Computed values

| formula | case | functional | remark | intrinsic coercive field from the maximum slope of the switching path, forward [MV/cm] | intrinsic coercive field from the maximum slope of the switching path, backward [MV/cm] |
|---|---|---|---|---|---|
| ZrO₂:Gd (Pca2₁, 6.25% cation-site substitution, 1.56% of O sites vacant for charge balance) | Zr₃₀Gd₂O₆₃ SQS (one configuration), (001) film strained biaxially by 0%, collective polarization reversal with role reversal of polar and spacer layers | LDA | the same calculation in r2SCAN+rVV10 missed its lab check; real films switch at far lower fields | 5.7 | 4.3 |